Computed values

trigonal Co3AlGa2 in P-3m1, No. 164
functional: PET-OMAD-S (machine-learned potential)
GH: 78.59 GPa
Young's modulus E in the Hill approximation: 206.1 GPa
maximum zone-centre vibrational frequency of the computational cell: 340.6 cm-1
CoAl–CoGa mixing energy (Pm-3m endmembers as reference): -3.448 meV/atom
νH: 0.311
polycrystalline longitudinal sound velocity: 5.860 km/s

tetragonal ZnSc2GeN4 in I-4, No. 82
functional: PET-MAD-S 1.6 (machine-learned potential)
GH: 59.85 GPa
Young's modulus E in the Hill approximation: 159.2 GPa
elastic tensor component C11: 202.5 GPa
elastic tensor component C12: 132.3 GPa
elastic tensor component C13: 133.4 GPa
elastic tensor component C33: 199.3 GPa

orthorhombic Ga3In2As4Sb in Imm2, No. 44
functional: PET-OMat-S (machine-learned potential)
GH: 28.58 GPa
Young's modulus E in the Hill approximation: 72.13 GPa
νH: 0.262
HV (empirical estimate): 4.316 GPa
polycrystalline longitudinal sound velocity: 4.117 km/s
polycrystalline transverse sound velocity: 2.338 km/s

monoclinic Y4Hf3ZrBi4 in C2/m, No. 12
functional: PET-OMat-S (machine-learned potential)
GH: 35.13 GPa
Young's modulus E in the Hill approximation: 91.36 GPa
νH: 0.300
polycrystalline longitudinal sound velocity: 3.598 km/s
polycrystalline transverse sound velocity: 1.921 km/s
θD from the mean sound velocity: 214.5 K

Ta2WB6 in R-3m
functional: PET-OMAD-S (machine-learned potential)
GH: 170.1 GPa
Young's modulus E in the Hill approximation: 423.4 GPa
maximum zone-centre vibrational frequency of the computational cell: 837.8 cm-1
νH: 0.244
polycrystalline longitudinal sound velocity: 6.309 km/s
polycrystalline transverse sound velocity: 3.668 km/s

monoclinic Hg2Mg3ZnS6 in Cm, No. 8
functional: DFT (PBEsol)
GH: 17.89 GPa
Young's modulus E in the Hill approximation: 48.86 GPa
maximum zone-centre vibrational frequency of the computational cell: 353.4 cm-1
HgZn2S3–HgMg2S3 mixing energy (R3m endmembers as reference): 4.509 meV/atom
νH: 0.366
polycrystalline longitudinal sound velocity: 4.368 km/s

monoclinic K2NaLiZn2O4 in Cm, No. 8
functional: DFT (PBEsol)
GH: 24.39 GPa
Young's modulus E in the Hill approximation: 59.97 GPa
νH: 0.229
polycrystalline longitudinal sound velocity: 4.446 km/s
polycrystalline transverse sound velocity: 2.635 km/s

tetragonal La2ScAg3 in P4/mmm, No. 123
functional: PET-OMat-S (machine-learned potential)
GH: 14.56 GPa
Young's modulus E in the Hill approximation: 40.16 GPa
elastic tensor component C11: 59.99 GPa
elastic tensor component C12: 49.99 GPa
elastic tensor component C13: 50.78 GPa
elastic tensor component C33: 80.57 GPa

rhombohedral Ca2BiSbO6 in R-3, No. 148
functional: MACE-MPA-0 (machine-learned potential)
GH: 57.17 GPa
Young's modulus E in the Hill approximation: 148.0 GPa
elastic tensor component C11: 222.8 GPa
elastic tensor component C12: 104.7 GPa
elastic tensor component C13: 69.40 GPa
elastic tensor component C33: 166.9 GPa

orthorhombic WMo2 in Fmmm, No. 69
functional: PET-OMAD-S (machine-learned potential)
GH: 102.3 GPa
Young's modulus E in the Hill approximation: 272.6 GPa
νH: 0.333
polycrystalline longitudinal sound velocity: 5.508 km/s
polycrystalline transverse sound velocity: 2.758 km/s
θD from the mean sound velocity: 369.7 K

cubic ZrCoZnIn in F-43m, No. 216
functional: SevenNet-l3i5 (machine-learned potential)
GH: 18.89 GPa
Young's modulus E in the Hill approximation: 53.97 GPa
elastic tensor component C11: 138.0 GPa
elastic tensor component C12: 120.5 GPa
elastic tensor component C44: 31.35 GPa
νH: 0.429

Li2TaNbO4 in P-3m1, 2 + 2 superlattice
functional: PET-OMat-S+D3(BJ) (machine-learned potential)
GH: 100.8 GPa
Young's modulus E in the Hill approximation: 250.8 GPa
νH: 0.245
polycrystalline longitudinal sound velocity: 6.205 km/s
polycrystalline transverse sound velocity: 3.608 km/s
θD from the mean sound velocity: 564.1 K

tetragonal Ca2AgCd in P4/mmm, No. 123
functional: PET-OMat-S (machine-learned potential)
GH: 16.87 GPa
Young's modulus E in the Hill approximation: 43.19 GPa
elastic tensor component C11: 57.13 GPa
elastic tensor component C12: 16.12 GPa
elastic tensor component C13: 24.64 GPa
elastic tensor component C33: 48.92 GPa

rhombohedral ScAl4AgSe8 in R3m, No. 160
functional: PET-MAD-S 1.6 (machine-learned potential)
GH: 22.60 GPa
Young's modulus E in the Hill approximation: 61.09 GPa
maximum zone-centre vibrational frequency of the computational cell: 371.4 cm-1
Sc5AgSe8–Al5AgSe8 mixing energy (F-43m endmembers as reference): 17.60 meV/atom
νH: 0.352
polycrystalline longitudinal sound velocity: 4.592 km/s

La2ZnAgGe2 in P-6m2
functional: MACE-MPA-0 (machine-learned potential)
GH: 36.22 GPa
Young's modulus E in the Hill approximation: 91.46 GPa
elastic tensor component C11: 133.2 GPa
elastic tensor component C12: 42.04 GPa
elastic tensor component C13: 46.32 GPa
elastic tensor component C33: 69.44 GPa

orthorhombic PtCuAl in Imm2, No. 44
functional: PET-OMat-S (machine-learned potential)
GH: 56.04 GPa
Young's modulus E in the Hill approximation: 150.9 GPa
νH: 0.346
polycrystalline longitudinal sound velocity: 4.563 km/s
polycrystalline transverse sound velocity: 2.212 km/s
θD from the mean sound velocity: 308.5 K

monoclinic RbKNa4H6 in C2/m, No. 12
functional: DFT (PBEsol)
GH: 12.61 GPa
Young's modulus E in the Hill approximation: 30.62 GPa
maximum zone-centre vibrational frequency of the computational cell: 916.7 cm-1
KNa2H3–RbNa2H3 mixing energy (Immm endmembers as reference): 1.272 meV/atom
νH: 0.214
polycrystalline longitudinal sound velocity: 4.439 km/s

monoclinic K2SrZn2S4 in C2/m, No. 12
functional: MACE-MPA-0 (machine-learned potential)
GH: 11.85 GPa
Young's modulus E in the Hill approximation: 30.22 GPa
νH: 0.275
polycrystalline longitudinal sound velocity: 3.583 km/s
polycrystalline transverse sound velocity: 1.995 km/s
θD from the mean sound velocity: 222.3 K

tetragonal Nb6Mn4AgPd in I4/mmm, No. 139
functional: SevenNet-0 (machine-learned potential)
GH: 50.40 GPa
Young's modulus E in the Hill approximation: 138.5 GPa
maximum zone-centre vibrational frequency of the computational cell: 241.3 cm-1
Nb3Mn2Pd–Nb3Mn2Ag mixing energy (P4/mmm endmembers as reference): -0.679 meV/atom
νH: 0.374
polycrystalline longitudinal sound velocity: 5.348 km/s

Li2InAlSe3S in P1
functional: MACE-MPA-0 (machine-learned potential)
GH: 17.65 GPa
Young's modulus E in the Hill approximation: 45.04 GPa
maximum zone-centre vibrational frequency of the computational cell: 384.6 cm-1
Li2InAlSe4–Li2InAlS4 mixing energy (I-4 endmembers as reference): 5.094 meV/atom
νH: 0.276
polycrystalline longitudinal sound velocity: 3.971 km/s

Sn2Si5C in Cmm2
functional: PET-MAD-S 1.6 (machine-learned potential)
GH: 47.56 GPa
Young's modulus E in the Hill approximation: 120.8 GPa
νH: 0.270
HV (empirical estimate): 7.181 GPa
polycrystalline longitudinal sound velocity: 6.162 km/s
polycrystalline transverse sound velocity: 3.457 km/s

SrPb5Se6 in C2/m
functional: DFT (PBEsol)
GH: 28.13 GPa
Young's modulus E in the Hill approximation: 71.55 GPa
νH: 0.272
polycrystalline longitudinal sound velocity: 3.415 km/s
polycrystalline transverse sound velocity: 1.912 km/s

monoclinic Cu2HfS3 in C2/m, No. 12
functional: DFT (PBEsol)
GH: 25.82 GPa
Young's modulus E in the Hill approximation: 68.00 GPa
νH: 0.317
polycrystalline longitudinal sound velocity: 3.929 km/s
polycrystalline transverse sound velocity: 2.035 km/s

tetragonal Cs2LiCdF6 in I4/mmm, No. 139
functional: DFT (r2SCAN)
GH: 10.12 GPa
Young's modulus E in the Hill approximation: 28.05 GPa
νH: 0.386
polycrystalline longitudinal sound velocity: 3.283 km/s
polycrystalline transverse sound velocity: 1.414 km/s
θD from the mean sound velocity: 187.3 K